First-principles data

AlN in the sodium chloride structure with Be occupying 8.33% of the cation positions and O occupying 8.33% of the anion positions, stress-free, Al44Be4N44O4 SQS supercell, one configuration by r2SCAN+rVV10 (remark: not checked against measurements) → a 4.019 Å
Si(110):H with one Si–H bond per top-layer atom, aniline adsorbed, supercell area 1.25 nm², p_gas = 10 Pa by transition-state theory on r2SCAN+rVV10 (remark: not checked against measurements) → log₁₀ of the equilibrium fractional surface coverage of the undissociated molecule at 250 °C, reactions excluded -8.5